Calculated properties

| Compound | Symmetry | Case | Functional | Remark | Result |
|---|---|---|---|---|---|
| hexagonal La2O3 | P-3m1 | Ni on La's site, net spin 5 μB at charge +2 and 4 μB at charge +1 | r²SCAN | the same atoms are lower as another defect; the spin is unsure; such values missed their lab check | effective phonon energy (charge +2, along the +2/+1 configuration coordinate) 18 meV; relaxation energy (charge +1, from the geometry of charge +2) 0.53 eV; Huang Rhys factor (charge +1, from the geometry of charge +2) 15; effective phonon energy (charge +1, along the +2/+1 configuration coordinate) 22 meV; emission width at 0 K (electron capture at charge +2) 0.37 eV |
| AlH3(N(CH3)3) adsorbed on Al/Sc-terminated Al3Sc(111) precovered with 3.0 (Cp) per nm² | - | lateral cell area: 2.03 nm² | optB88-vdW//rev-vdW-DF2 | the same calculation in rev-vdW-DF2 missed its lab check on clean surfaces; the surface itself rearranges; may include a further rebuilding of the surface | adsorption energy (negative if bound) -1.40 eV |
| the reaction SiH4* → SiH3* + H* on Si-terminated NiSi2(111) precovered with 15.6 Si per nm² | - | 1.15 nm² cell | harmonic transition-state theory on RPBE//rev-vdW-DF2 | - | log10 of the reaction probability per collision from the gas (300 °C) -11.4 |
| Ir self-diffusion along the coincidence interface of Ir(111) with bcc Ta(110) | - | heterointerface cell of 6:5 surface cells at 19.5°, Ta lattice strained to fit by 0.8% and -1.3% | RPBE | the same calculation in r2SCAN missed its lab check; an idealized interface; metastable, as the host can rebuild around the defect; the defect probably lies lower away from the interface; may depend on the cell's width | migration barrier of the Ir self-interstitial (along [-101]) 3.75 eV; migration barrier of the Ir self-interstitial (along [1-21]) 3.75 eV |
| RuAl | Pm-3m | Ti-O pair (Ti on Al's site and interstitial O), CsCl type structure, 108-site supercell | RPBE on rescaled r²SCAN geometries | not checked against measurements | binding energy (of the most stable configuration found, positive if they attract) 0.270 eV |
| reaction WF₆(g) + 2 NH₃(g) → W(s) + N₂(g) + 6 HF(g) | - | - | optB88-vdW//rev-vdW-DF2 | this method missed its lab check, putting depositions too far uphill | electronic reaction energy 4.78 eV; reaction free energy with each gas at 1 bar (200 °C) 1.87 eV; reaction free energy with each gas at 1 bar (300 °C) 1.32 eV; reaction free energy with each gas at 1 bar (400 °C) 0.76 eV |
| an N vacancy with added F near the interface of Al2O3 on GaN(0001) | - | 4.1 Å into the GaN from interface 1, the Ga face, (0001), of GaN against Al2O3 | HSE06 | one site in one model | net spin moment (charge state +2) 0.00 μB; length of the F atom's shortest bond, to Ga (charge state +2) 2.181 Å; intrinsic atomic orbital (IAO) charge of the F atom (charge state +2) -0.45 e |
| O replacing a dangling-bond As atom whose three back-bonds go to Ga, near the HfO₂/GaAs(110) interface | - | 1.1 Å inside GaAs from its lower (110) interface with HfO₂ (interface 2) | HISS | one site in one model; the defect moves or rebonds away from this site; includes a wider rearrangement of the stack; the same calculation in HSE06 missed its lab check | transition level above valence band of GaAs (0/-2) 0.90 eV |